DFT (PBE) run on CuAu-ordered AlGaN2, uniaxially strained by -3% along [001] finished: lattice parameter a = 3.202 Å, length of lattice vector c = 4.329 Å, mass density = 4.667 g cm⁻³, average nearest-neighbour interatomic distance = 1.917 Å, minimum first-shell distance around Ga = 1.963 Å, d_max from Ga to its first coordination shell = 1.963 Å
DFT (PBE) run on AlGa3P4 (space group #38), (001) in-plane biaxial strain of -2% finished: lattice parameter a = 3.818 Å, unit-cell parameter b = 7.632 Å, length of lattice vector c = 11.20 Å, mass density = 3.664 g cm⁻³, average nearest-neighbour interatomic distance = 2.366 Å, minimum first-shell distance around Al = 2.363 Å